r²SCAN + SOC gives monoclinic Co1 Hf2 Ni6 (C2/m, #12) a Hf orbital moment for magnetization along [0.35 0 1] of -0.002 μ_B, a Co orbital moment for magnetization along [0.35 0 1] of 0.080 μ_B and a Hf orbital magnetic moment (spin quantization axis along b) of -0.014 μ_B.
r²SCAN+rVV10 predicts that orthorhombic Nb1 Se5 (Cmcm, #63) has a visible light transmission (VLT) through a 10 nm film of 48 %.
r²SCAN+rVV10 with HSE06 band edges gives a tetragonal AlGaAs2(100) [zincblende (110)]/orthorhombic Au2O3(110) heterostructure (remark: this method missed its lab check) a conduction band step from Au2O3 to AlGaAs2 of 0.11 eV.
r²SCAN + SOC predicts that p-type carriers in hexagonal Ba1 Sb1 (P-62m, #189) (remark: The undoped crystal's own electrons and holes change the coefficient by 10 μV/K or more up to 10¹⁹ per cm³ at 600 K and up to 10²⁰ at 900 K, and the second set's often at heavier doping and lower temperature too. Those values, of which some even have their sign reversed, hang on the gap, and on giving electrons and holes the same relaxation time. r2SCAN usually makes a gap too narrow. HSE06 gives these bands a gap of 0.50 eV) has a thermoelectric power at 300 K and a carrier density of 1e+21 cm⁻³ of 22 μV K⁻¹.
r²SCAN+rVV10 predicts that P42/mnm FeGa3(001) on Imma SiB3(100) has an ideal work of separation (W_sep) of 2.83 J/m^2, a shortest nearest-neighbor distance across the interface of 2.02 angstrom and an interfacial dipole of -0.60 eV.
r2SCAN gives orthorhombic Dy1 Ge1 Pt1 (Pnma, #62) an electric field gradient V_zz at Pt of 15.0 ×10²¹ V/m² and an EFG asymmetry parameter η at the Pt site of 0.27.
r²SCAN + SOC gives trigonal Fe1 K3 O8 V2 (P-3m1, #164) a magnetic anisotropy energy density of -0.054 MJ/m³ and an E_MAE of -0.069 meV per magnetic atom.
DD-RSH-CAM predicts that B vacancy in MgB4 (Pnma) (site 8d at 0.13 0.06 0.44) (remark: further charges may be stable) has a (1-/2-) double acceptor level above the valence band of 0.33 eV, a (1-/2-) double acceptor level below the conduction band of 0.36 eV, a (2-/3-) triple acceptor level above the valence band of 0.63 eV and a (2-/3-) triple acceptor level below the conduction band of 0.06 eV.
r2SCAN predicts that W2NiIr (Pmm2) has an electric field gradient V_zz at Ir of -6.09 ×10²¹ V/m², an EFG asymmetry parameter η at the Ir site of 0.15, a modulus of the iridium nuclear quadrupole coupling e²Qq/h of 120 MHz and a highest Ir NQR frequency of 60.3 MHz.
r2SCAN predicts that orthorhombic Ir1 Rh1 Y1 (Imma, #74) has a modulus of the iridium nuclear quadrupole coupling e²Qq/h of 371 MHz and a highest Ir NQR frequency of 186 MHz.
r²SCAN + SOC gives tetragonal Ir6 Mn1 Rh1 (P4/mmm, #123) a magnetic anisotropy energy density of -8.33 MJ/m³ and an E_MAE of -5.8 meV per magnetic atom.
r²SCAN+rVV10 with HSE06 band edges predicts that a native K interstitial in antiperovskite K3OI (in the growth regime where the defect forms most readily) has a formation energy for E_F in the middle of the band gap of 0.86 eV.
r²SCAN + SOC gives tetragonal Co2 La1 P1 Si1 (I4mm, #107) a m_L(Si) with spins along the c direction of -0.004 μ_B, a local orbital moment on La for spin quantisation along the a axis of -0.007 μ_B and a local orbital moment on Co for spin quantisation along the a axis of 0.028 μ_B.
r2SCAN predicts that LaAu3Al7 (R-3c) has a modulus of the gold nuclear quadrupole coupling e²Qq/h of 92.5 MHz and a highest Au NQR frequency of 49.4 MHz.
r²SCAN with HSE06 band edges gives a Gd-for-Hg substitution in orthorhombic Hg1 Mg3 O4 (Cmmm, #65) (remark: further charges may be stable; 4f levels left out) a (1+/0) donor level above the valence band of 2.14 eV and a (1+/0) donor level below the conduction band of 0.01 eV.
r2SCAN predicts that tetragonal Ag1 Bi1 O8 W2 (I-4, #82) has a 298 K rms displacement ⟨u_c²⟩^(1/2) of silver atoms of 0.102 angstrom, an Ag RMS displacement ⊥ c at 298 K of 0.115 angstrom, a 298 K rms displacement ⟨u_c²⟩^(1/2) of bismuth atoms of 0.100 angstrom, a Bi RMS displacement ⊥ c at 298 K of 0.094 angstrom, a 298 K rms displacement ⟨u_c²⟩^(1/2) of tungsten atoms of 0.100 angstrom and a W RMS displacement ⊥ c at 298 K of 0.082 angstrom.